First-principles data

La₃Ni₆Zn₅ (Immm) (partner: Ru(0001), face: (1 0 0)) was studied in r²SCAN+rVV10, where its work of adhesion to Ru(0001) (r2SCAN+rVV10) equals 3.69 J/m².

Zr3AlC2 MAX phase (P63/mmc) was studied in r²SCAN+rVV10, where its work of adhesion to Ru(0001) (r2SCAN+rVV10) equals 5.11 J/m².